Formula	Case	Method	Remark	Binding energy of occupied level 1, counted from the highest, with levels of like energy grouped [eV]	Binding energy of occupied level 2, counted from the highest, with levels of like energy grouped [eV]	Binding energy of occupied level 3, counted from the highest, with levels of like energy grouped [eV]	Binding energy of occupied level 4, counted from the highest, with levels of like energy grouped [eV]	Binding energy of occupied level 5, counted from the highest, with levels of like energy grouped [eV]	Binding energy of occupied level 6, counted from the highest, with levels of like energy grouped [eV]
gaseous Mo(NtBu)2(OH)2	name: bis(tert-butylimido)dihydroxomolybdenum	G0W0@ωB97X-D3(BJ)//ωB97X-D3(BJ)	not checked against measurements	8.8	9.1	9.8	10.0	11.0	12.1
gaseous B(CF3)Cl2	name: dichloro(trifluoromethyl)borane	G0W0@ωB97X-D3(BJ)//ωB97X-D3(BJ)	-	12.6	12.6	12.9	14.2	14.7	15.4
gaseous SiCpMe	name: (cyclopentadienyl)(methyl)silicon	G0W0@ωB97X-D3(BJ)//ωB97X-D3(BJ)	-	8.2	8.9	9.2	12.2	13.3	13.8
gaseous IrOI	name: iodooxoiridium	G0W0@ωB97X-D3(BJ)//ωB97X-D3(BJ)	not checked against measurements; a ground state's spin is unsure; spin-contaminated	9.3	9.9	11.0	11.2	12.1	14.3